When Sn on the Bi site in Bi2Se3 [R-3c, #167] (site fraction 1/12) is calculated with r²SCAN, the lattice constant a is 7.386 Å, the lattice constant c is 19.79 Å, the mean distance from the doped site to its 6 nearest neighbours is 2.856 Å and the change in volume per atom is -0.970 %.
When Cr on the Mo site in HfMoO4 [I41/amd, #141] (site fraction 1/4) is calculated with r2SCAN0, the calculated gap between filled and empty levels is 2.519 eV, the net spin moment of the cell is 8 μB and the largest spin moment on one atom is 2.292 μB.
We ran GGA-PBEsol on Ge on the Ga site in MAX-phase Nb2GaC (site fraction 1/8) and found that its density of states within about 0.4 eV of the Fermi level is 0.409 states/eV per atom.
When a (110)-oriented surface of Ba5Ag [P4/mmm, #123] (5.9 Å thick) is calculated with r²SCAN, the calculated band gap is 0.00 eV.
We ran TM on a (001)-oriented surface of ScTi3 [Cmcm, #63] (7.0 Å thick) and found that its work function is 4.16 eV.
When the (11-20) surface of Hf4C2AsS [P-6m2] (5.0 Å film) is calculated with r²SCAN, the surface energy is 2.38 J/m2.
When Si on the P site in SrCaMgPAs [Cmc21, #36] (site fraction 1/6) is calculated with GGA-PBEsol (remark: doubtful: the moment doesn't fit the electron count, so bands are partly filled on this k-mesh), the calculated widest gap near the Fermi level is 0.738 eV and the calculated gap between filled and empty levels is 0.000 eV.
When Sb on the S site in 1T-NbS2 (site fraction 1/18) is calculated with HSE06+D3(BJ), the density of states within about 0.4 eV of the Fermi level is 0.301 states/eV per atom.
When InGaAl10N10As2 [P1, #1] is calculated with GGA-PBEsol, the volume is 12.5 Å³/atom.
We ran r2SCAN+SOC on a (010)-oriented surface of HfMoN2 [Pnma, #62] (6.0 Å thick) and found that its work function is 3.89 eV.
When Zr5AgIn4 [P4/mmm, #123] is calculated with vdW-DF3-opt1 (remark: doubtful: it includes the strain energy of another functional's geometry), the energy of formation is -0.32 eV/atom.
We ran r²SCAN on BaFeN3 [C2/m, #12] and found that its density of states within about 0.2 eV of the Fermi level is 0.356 states/eV per atom, its spin polarisation near the Fermi level is 11.58 % and its largest spin moment on one atom is 1.458 μB.